First-principles data

| compound | case | functional | remark | energy barrier for hopping into an adjacent W vacancy [eV] |
|---|---|---|---|---|
| P substituting for W in amorphous Ru₄₆W₂₈N₂₆ | mean over sites | r2SCAN | not checked against measurements; a learned potential made the glass; only 2 sites gave a value; sites were chosen for an easy hop of the host's atom | 1.59 |
| P on W's site in amorphous W50Si20N30 | mean over sites | PBEsol on r2SCAN geometries | not checked against measurements; a learned potential made the glass; some hops don't start from their lowest state; sites were chosen for an easy hop of the host's atom | 0.75 |